Q: What does r²SCAN give for the (010) surface of PbSnSSe in Cm (4.2 Å film)?
A: The ionization energy is 5.3 eV.

Task: estimate the mBEEF result for the (0 0 1) facet of KLiCu₂Cl₄ in I222, #23 (8.0 Å film) (remark: doubtful: the result may owe much to the strain of another method's geometry).
Answer: ionization energy 5.7 eV

Task: estimate the r²SCAN result for the (1 0 0) facet of NiTaO₄ in I4₁md, #109 (9.8 Å film).
Answer: ionization energy 7.3 eV

Task: estimate the r²SCAN result for the (112̄0) facet of Mg₂Zn₃Se₄Te in R3m, #160 (6.2 Å film).
Answer: ionization energy 6.0 eV

Q: What does HSE06 give for the (112̄0) facet of SnGe₄S₂Se₃ in R3m, #160 (3.9 Å film)?
A: The ionization energy is 5.3 eV.

Q: What does v2-sregTM give for a (001)-cut slab of Y₂O₃ (about 13 Å thick, with Lu for the outermost Y)?
A: The ionization energy is 4.8 eV.

Task: estimate the HSE12 result for a sheet of SnGeSe4 in C2/c (1 layer).
Answer: ionization energy 6.5 eV

Task: estimate the PBEsol result for the (112̄0) facet of CaY₂Te₃ in P3̄m1, #164 (4.4 Å film).
Answer: ionization energy 3.0 eV

Task: estimate the PBEsol result for the (010) surface of FrCuAs in C2/m (8.3 Å film).
Answer: ionization energy 3.8 eV

Q: What does HSE06+D3(BJ) give for a sheet of HBiSe2O6 in Cmc21 (1 layer) (remark: doubtful)?
A: The ionization energy is 7.4 eV.

Task: estimate the N12 result for the (001) surface of pyrite-type GeN2 in Pa-3 (7.0 Å film).
Answer: ionization energy 4.8 eV

Q: What does PBEsol give for the (112̄0) facet of Si₅C₃ in P3m1, #156 (6.3 Å film)?
A: The ionization energy is 4.7 eV.